Computed values

MoP (molybdenum phosphide) (P-6m2), carbon trapped by the molybdenum vacancy by r2SCAN+rVV10 on rescaled r2SCAN geometries (remark: not checked against measurements) → log10 of the vacancies per host atom needed to trap half of the C (100 °C) -24.2, log10 of the vacancies per host atom needed to trap half of the C (400 °C) -13.5, log10 of the vacancies per host atom needed to trap half of the C (800 °C) -8.5